Q: What does r2SCAN meta-GGA give for La<sub>2</sub>Au<sub>3</sub>Ga [Imm2, orthorhombic]?
A: The Au–Ga nearest-neighbor distance is 2.50 Å, the nearest-neighbour Au–Au distance is 2.74 Å and the La–Au nearest-neighbor distance is 3.18 Å.

Q: What does r2SCAN meta-GGA give for LaY<sub>2</sub>Pt<sub>2</sub> [P4/mbm, tetragonal]?
A: The average partial charge on lanthanum by Bader partitioning is 0.81 e, the average partial charge on yttrium by Bader partitioning is 1.65 e and the average partial charge on platinum by Bader partitioning is -2.06 e.

Task: estimate the r2SCAN+rVV10 result for Sn4SbTeSe2 [P2/m].
Answer: mean Bader basin volume V<sub>Bader</sub> of Sn 24.3 Å³, mean Bader basin volume V<sub>Bader</sub> of Sb 33.3 Å³, mean Bader basin volume V<sub>Bader</sub> of Te 35.3 Å³ and mean Bader basin volume V<sub>Bader</sub> of Se 29.6 Å³

Task: estimate the r2SCAN+rVV10 result for Li3Tl3CdI8 [R-3m].
Answer: V/N 35.2 Å³/atom

Task: estimate the r2SCAN meta-GGA result for Hf<sub>4</sub>Ga<sub>3</sub> [P6/mmm, hexagonal].
Answer: ⟨ε<sub>2</sub>^inter⟩ (800–2500 nm) 36

Q: What does r2SCAN meta-GGA give for strontium copper borate [I4/mcm, tetragonal]?
A: The m<sub>e</sub>* (DOS) is 3.2 m_0, the N<sub>C</sub> (300 K) is 1.4e+20 per cm³, the gap to the next-higher conduction band in the same spin channel is 0.37 eV, the effective mass of holes is 4.9 m_0, the density of states effective mass of holes is 11 m_0 and the effective DOS N<sub>v</sub> (T = 300 K) is 9.4e+20 per cm³.

Q: What does r2SCAN meta-GGA give for GdCoGa<sub>5</sub> [P4/mmm, tetragonal]?
A: The stiffness coefficient c<sub>11</sub> is 190 GPa, the stiffness coefficient c<sub>12</sub> is 39.1 GPa, the stiffness coefficient c<sub>13</sub> is 51.5 GPa, the stiffness coefficient c<sub>33</sub> is 187 GPa, the stiffness coefficient c<sub>44</sub> is 57.8 GPa and the stiffness coefficient c<sub>66</sub> is 56.1 GPa.

Task: estimate the r2SCAN+rVV10 result for C<sub>14</sub>H<sub>15</sub>NO<sub>2</sub>S [P-1, triclinic].
Answer: stiffness coefficient c<sub>24</sub> 0.8 GPa, stiffness coefficient c<sub>25</sub> 0.0 GPa, stiffness coefficient c<sub>26</sub> 2.0 GPa, stiffness coefficient c<sub>34</sub> -2.1 GPa, stiffness coefficient c<sub>35</sub> -1.5 GPa and stiffness coefficient c<sub>36</sub> 1.7 GPa

Q: What does r2SCAN meta-GGA give for TaNb<sub>2</sub>Mo<sub>3</sub> [P4/mmm, tetragonal]?
A: The N(E<sub>F</sub>) is 0.57 per eV per atom.

Q: What does r2SCAN+rVV10 give for Ac<sub>4</sub>Ir<sub>2</sub>S [R-3m, rhombohedral]?
A: The imaginary part of the dielectric constant due to interband transitions at 3 eV is 11 and the imaginary part of the dielectric constant due to interband transitions at 5 eV is 5.0.

Task: estimate the r2SCAN meta-GGA result for TaNb2B6 [P6/mmm].
Answer: reflectivity (450 nm) 65 %, reflectivity (550 nm) 70 %, reflectivity (633 nm) 70 % and reflectivity (650 nm) 70 %

Task: estimate the r2SCAN meta-GGA result for Ba<sub>5</sub>Ca<sub>2</sub>Nb<sub>3</sub>O<sub>15</sub> [I4/m, tetragonal].
Answer: slope of ln(magnetic moment) vs. ln(volume) 0.32 and hydrostatic bulk modulus 113 GPa

Task: estimate the r2SCAN meta-GGA result for EuIr<sub>2</sub>B<sub>2</sub> [Fddd, orthorhombic].
Answer: bulk modulus K 187 GPa

Task: estimate the r2SCAN meta-GGA result for KOH·H<sub>2</sub>O [P2<sub>1</sub>/c, monoclinic].
Answer: stiffness coefficient c<sub>46</sub> 0.1 GPa

Task: estimate the r2SCAN meta-GGA result for Th<sub>3</sub>P<sub>2</sub>N<sub>2</sub> [R-3m, rhombohedral].
Answer: distance to the convex hull 0.0 meV atom⁻¹, crystal binding energy relative to isolated atoms 6.74 eV atom⁻¹, theoretical density 8.61 g/cm3 and energy of formation including the spin-orbit interaction -1.854 eV atom⁻¹

Q: What does r2SCAN meta-GGA give for Co4AlGe3 [R3]?
A: The worst-axis ρ<sub>0λ</sub> is 34.4 ×10⁻¹⁶ Ω m² and the degree of spin polarization of the current is 100 %.